First-principles data

O12SSi2Ta2 (Cc, #9); r2SCAN; field gradient Vzz (S) -1.89 ×10²¹ V/m²; field gradient's asymmetry (S) 0.46; quadrupole coupling size (S) 3.17 MHz; highest NQR line (S) 1.64 MHz
Bi3Te2S (P-3m1); r2SCAN+rVV10; volume 32.4 Å³/atom
F6NpRbTl (P-31c, #163); r2SCAN+U; electrons per atom (filled shells, Np 6d) 1.2; band centre from the valence band top (filled shells, Np 6d) -4.36 eV; electrons per atom (filled shells, Np 5f) 3.7; band centre from the valence band top (filled shells, Np 5f) -0.84 eV; electrons per atom (filled shells, F 2p) 5.5; band centre from the valence band top (filled shells, F 2p) -3.65 eV
CuLaSe3Sn (Cmcm, #63); r2SCAN+rVV10; nearest neighbours (Cu–Se) 2.45 Å; nearest neighbours (La–Se) 2.98 Å; nearest neighbours (Sn–Se) 3.03 Å
MoNbTa2Te8 (Imm2, #44); r2SCAN+rVV10; sizes of spin moments (with spin-orbit coupling, Nb) 0.26 μB; sizes of spin moments (with spin-orbit coupling, Mo) 0.37 μB
Ac2O6Rb3Tl (C2/m, #12); r2SCAN; electron mass (at 8° from a) 0.48 m_e; electron mass (along b) 0.51 m_e; electron mass (at 8° from the normal to the ab plane) 0.59 m_e
Ir2PbY5 (I4/mcm, #140); r2SCAN; plasma frequency 2.16 eV; rms Fermi velocity 2.25 ×10⁵ m/s; resistivity times mean free path 26.9 ×10⁻¹⁶ Ω m²; lowest plasma frequency 2.15 eV; highest plasma frequency 2.18 eV; resistivity times mean free path along best axis 24.6 ×10⁻¹⁶ Ω m²
KNpO2(CO3) (P63/mmc); r2SCAN+U; volume 14.2 Å³/atom
Li4MnCr3(PO4)4 (Pm); r2SCAN+U; effective density of valence states at 300 K 3.4e+20 per cm³; distance to the next valence band of its spin 0.17 eV; distance to the valence top of the other spin 0.02 eV
Re2Yb (P63/mmc, #194); r2SCAN; calculated band gap with spin-orbit coupling 0.00 eV
Zr6AgC4 (Cmcm); r2SCAN; reflectance (450 nm) 42 %; reflectance (550 nm) 41 %; reflectance (633 nm) 44 %; reflectance (650 nm) 44 %
SrZn2MnF8 (I-4); r2SCAN+U; volume 12.9 Å³/atom